Simulation summary

* FeNiRh (space group Imm2): r2SCAN site-resolved magnetic moment (Fe) 3.26 Bohr magnetons, site-resolved magnetic moment (Ni) 0.98 Bohr magnetons, site-resolved magnetic moment (Rh) 0.88 Bohr magnetons
* Hf3Fe2Ir (space group P4/mmm): r2SCAN site-resolved magnetic moment (Fe) 1.33 Bohr magnetons
* Nb6VSn (space group Pm-3): r2SCAN site-resolved magnetic moment (Nb) -0.06 Bohr magnetons, site-resolved magnetic moment (V) 1.22 Bohr magnetons
* Sr2CaRuO6 (space group Fm-3m): r2SCAN site-resolved magnetic moment (Ru) 1.08 Bohr magnetons, site-resolved magnetic moment (O) 0.06 Bohr magnetons
* CoNiPd2 (space group P4/mmm): r2SCAN site-resolved magnetic moment (Co) 2.26 Bohr magnetons, site-resolved magnetic moment (Ni) 0.92 Bohr magnetons, site-resolved magnetic moment (Pd) 0.31 Bohr magnetons
* EuYSi2O7 (space group C2): r2SCAN site-resolved magnetic moment (Eu) 5.94 Bohr magnetons
* EuGe(PO4)2 (space group C2/m): r2SCAN site-resolved magnetic moment (Eu) 6.82 Bohr magnetons
* Na3Li3Cr2F12 (space group Ia-3d): r2SCAN+U site-resolved magnetic moment (Cr) 2.42 Bohr magnetons
* Ni2MnF6 (space group P-31m): r2SCAN+U site-resolved magnetic moment (Ni) -1.74 Bohr magnetons, site-resolved magnetic moment (Mn) 4.29 Bohr magnetons, site-resolved magnetic moment (F) -0.04 Bohr magnetons
* K2Pu2Br7 (space group Cmmm): r2SCAN+rVV10 site-resolved magnetic moment (Pu) 5.23 Bohr magnetons
* K3Ac2CdO6 (space group C2/m): r2SCAN site-resolved magnetic moment (Ac) 0.03 Bohr magnetons
* Mn2Pd5Cu (space group I4/mmm): r2SCAN site-resolved magnetic moment (Mn) 4.14 Bohr magnetons
* Ag3BrF3 (space group C2/m): r2SCAN site-resolved magnetic moment (Br) 0.08 Bohr magnetons
* dicobalt boride (Co2B) (space group Pnma): r2SCAN site-resolved magnetic moment (B) -0.09 Bohr magnetons
* YZrGa (space group P4/nmm): r2SCAN site-resolved magnetic moment (Zr) 0.09 Bohr magnetons
* Ta4VMn5 (space group P4/mmm): r2SCAN site-resolved magnetic moment (V) -1.89 Bohr magnetons
* LiSrCeCl6 (space group P-31c): r2SCAN+U site-resolved magnetic moment (Ce) 0.99 Bohr magnetons
* MgMnAu2 (space group P4/mmm): r2SCAN site-resolved magnetic moment (Mn) 4.23 Bohr magnetons, site-resolved magnetic moment (Au) 0.05 Bohr magnetons
* Sc5Co2Cu (space group I4/mcm): r2SCAN site-resolved magnetic moment (Co) 0.57 Bohr magnetons
* Sr2InPuO6 (space group P2_1/c): r2SCAN site-resolved magnetic moment (Pu) 2.75 Bohr magnetons
* Sc3Fe8Zn (space group R3m): r2SCAN site-resolved magnetic moment (Zn) -0.14 Bohr magnetons
* MnSbO4 (space group I41md): r2SCAN+U site-resolved magnetic moment (Mn) 3.40 Bohr magnetons
* NaEuCr2O8 (space group I-4): r2SCAN site-resolved magnetic moment (Eu) 6.01 Bohr magnetons
* Fe5GaAl2 (space group I4/mmm): r2SCAN site-resolved magnetic moment (Ga) -0.10 Bohr magnetons, site-resolved magnetic moment (Al) -0.10 Bohr magnetons